{"formula": "MgLaCuZn", "sg": "No. 216", "case": "Ca substituting for Mg (Ca_Mg), 1 in 8", "xc": "DFT (r2SCAN)", "a-axis lattice constant [Å]": 7.002, "avg. dopant–NN distance (8 neighbors) [Å]": 3.117, "ΔV_atom/V_atom [%]": 1.700}
{"formula": "InGa2Al3As6", "sg": "No. 25", "case": "Si substituting for In (Si_In), 1 in 4", "xc": "hybrid DFT (HSE06)", "calculated largest energy gap near the Fermi level [eV]": 1.588, "calculated E_LUMO − E_HOMO [eV]": 0.000}
{"formula": "YLuW2N6", "sg": "C2/c", "xc": "DFT (r2SCAN)", "heat of formation [eV/atom]": -1.22}
{"formula": "hexagonal Gd2O2S", "sg": "No. 164", "case": "(10-11) surface, 11.8 Å film", "xc": "MACE-MPA-0 (machine-learned potential)", "surface energy per unit area [J/m²]": 1.47}
{"formula": "D022 Pd3In", "case": "Mg substituting for In (Mg_In), 1 in 8", "xc": "hybrid DFT (HSE06)", "N(E) within ~0.4 eV of E_F [states/eV per atom]": 0.303}
{"formula": "MgIr2O6", "sg": "P42/mnm", "xc": "HSEsol", "N(E) within ~0.4 eV of E_F [states/eV per atom]": 0.234}
{"formula": "Ta2Nb5", "sg": "No. 166", "case": "(0001) surface, 6.6 Å film", "xc": "DFT (LDA)", "work function [eV]": 3.51}
{"formula": "In2Ga2AsSb3", "sg": "No. 156", "case": "(11-20) surface, 8.8 Å film", "xc": "DFT-PBEsol", "CBM depth below vacuum [eV]": 3.89}
{"formula": "CaMgSb2", "sg": "Pmmn", "case": "(100) surface, 8.7 Å film", "xc": "hybrid DFT (HSE06)", "calculated smallest direct gap [eV]": 0.528}
{"formula": "InAlBSb3", "sg": "Imm2", "case": "(010) surface, 6.2 Å film", "xc": "DFT-PBEsol", "surface energy per unit area [J/m²]": 0.57}
{"formula": "AuCu2Zn", "sg": "No. 139", "case": "(100) surface, 3.8 Å film", "xc": "rMS-RPBEl", "remark": "doubtful: the k-mesh, or the interpolation on it, may be too coarse", "N(E) within ~0.2 eV of E_F [states/eV per atom]": 0.448}
{"formula": "CrRhAs", "sg": "P31m", "case": "V substituting for Cr, 1 in 9", "xc": "DFT (r2SCAN)", "remark": "not the ground state", "N(E) within ~0.4 eV of E_F [states/eV per atom]": 0.538, "spin polarization near the Fermi level [%]": 37.03, "total magnetic moment per cell [Bohr magnetons]": 33.1, "largest local spin magnetic moment μ_spin [Bohr magnetons]": 3.635}